Calculated properties

WC predicts that CrW2NbC4 (space group Pmm2) has an E_f of -0.2 eV/atom.
PBE gives manganese gallium nitride (space group Pm-3m) (spins ferromagnetic) an E_f of -0.3 eV/atom.
MACE-MPA-0 (machine-learned potential) predicts that Al3N2Sb (space group P3m1) (remark: doubtful: it relaxed to a cell whose proportions differ from the given one's by over 8%) has an E_f of -0.7 eV/atom.
When SnO2 (tetragonal, P42/mnm) is measured, the formation enthalpy is -580.7 kJ/mol (298 K). PBEsol gives tin dioxide (space group P6222) an E_f of -1.3 eV/atom.
PBE+D3(BJ) gives HfSn3S8 (space group P2/m) an E_f of -0.8 eV/atom.
PET-OMat-S (machine-learned potential) gives WC-type molybdenum phosphide an E_f of -0.7 eV/atom.
r2SCAN gives In3P2As (space group Cm) (Cm order with 39% unlike pairs) an E_f of -0.4 eV/atom.
PBE predicts that a nanosheet of HfSnTe4 has an E_f of -0.4 eV/atom.
PBE+D3 predicts that Pb2CGe (space group Pmn21) (remark: doubtful: it includes the strain energy of another functional's geometry) has an E_f of 1.0 eV/atom.
In experiments on SiC (3C, F-43m), the formation enthalpy is -62.7 kJ/mol (298 K). r2SCAN+D3(BJ) predicts that 8H-silicon carbide (started as P63mc (form 1)) (remark: doubtful: it includes the strain energy of another functional's geometry) has an E_f of -0.4 eV/atom.
rSCAN gives Ag4FCl3 (space group P4/mmm) (remark: doubtful: it includes the strain energy of another functional's geometry) an E_f of -0.7 eV/atom.
PBE gives MgZn3S3Se (space group Pm) an E_f of -0.9 eV/atom.
PET-OMat-S (machine-learned potential) gives KLiSnN2 (space group P-4m2) an E_f of -0.1 eV/atom.
PBE predicts that NdNiIn4 (space group Cmcm) has an E_f of -0.4 eV/atom.
LDA gives ordered InP0.25Sb0.75 (space group Pmm2) (remark: doubtful: it includes the strain energy of another functional's geometry) an E_f of -0.1 eV/atom.
PBE predicts that Ga2SbAs (space group P3m1) has an E_f of -0.2 eV/atom.